DFT results

| crystal | symmetry | case | functional | remark | result |
|---|---|---|---|---|---|
| hexagonal KMo2SbSe | P-6m2 | - | HSE06 | - | calculated least direct gap 0.05 eV |
| Sc15Zr21B4C36 | Cm | (001) surface | RPBE | on the second side of (001), O next to Sc, H to C and Sc | barrier to splitting adsorbed H2O in RPBE 0.16 eV; transition-state energy for splitting H2O in RPBE -0.30 eV |
| SrAl2Ge2O8 | P-3 | - | r²SCAN+U, at the ground state's structure | - | estimated depth of Ce³⁺'s 5d level below the conduction band 0.55 eV |
| Pb2GaTaO6 | R3 | - | HSE06 | - | calculated band gap 4.01 eV |